Simulation summary

PBEsol gives the Pt(Ir) defect in RhIrY2 [Fm-3m, No. 225] (1 in 8) a substitution energy of -0.80 eV.
LDA predicts that Ge substituting for Sn in L12 Ni3Sn [Pm-3m] (1 in 8) (remark: doubtful: it includes the strain energy of another functional's geometry) has a substitution energy of -0.44 eV.
HSE06 predicts that Sn substituting for Ga (site 2 of 2) in Ga3Al5P8 [Amm2] (1 in 6) (remark: doubtful) has a substitution energy of 2.14 eV.
r2SCAN predicts that the Be(Mn) defect in Heusler Co2MnGe (1 in 8) has a substitution energy of 0.92 eV.